When a Ga atom (bonded to 4 O at 1.81 to 1.92 Å) in low-density amorphous InGaZnO4 (4.75 g/cm³) (undefected host, quenched structure no. 7) is calculated with r²SCAN with semicore states (remark: such values missed their lab check; a learned potential made the glass), the ⁷¹Ga quadrupolar coupling constant C_Q is -21.6 MHz.